At the MACE-MPA-0 (machine-learned potential) level, a neutral silver vacancy (V_Ag) in Ag2 Ba1 Sn3 in No. 191 (36-atom cell, μi = μi(pure element)) shows a formation energy E_f of 0.13 eV.